Simulation summary

* CsHg2InSe4 [I222]: HSE06 cell volume per atom 36.0 Å^3/atom
* YScPd [Pnma]: HSE06 mean density of states in a window of roughly ±0.4 eV centred on E_F 0.869 states/eV per atom
* RbAuO [I4/mmm]: r²SCAN+D3(BJ)-ATM formation energy per atom -0.95 eV/atom
* Cr3Si-type Ti3Pt, Ti-site Ag (Ag(Ti)), 1 out of 24: PET-OMAD-S (machine-learned potential) substitution energy E_sub 1.04 eV
* LiIrPb2O6 [R3], Li-site Pt (Pt(Li)), 1 out of 4: PBEsol mean density of states in a window of roughly ±0.4 eV centred on E_F 0.429 states/eV per atom
* AgAl3As2Te2 [P-4m2], Te-site Se (Se(Te)), 1 out of 8: HISS calculated largest spacing between adjacent energy levels near the Fermi level 1.765 eV, calculated HOMO-LUMO gap 1.765 eV
* Pd2In [Pnma]: HSE03 mean density of states in a window of roughly ±0.4 eV centred on E_F 0.322 states/eV per atom
* MgNiSi (010) surface [Pnma], 9.9 Å thick: PBEsol mean density of states in a window of roughly ±0.2 eV centred on E_F 0.436 states/eV per atom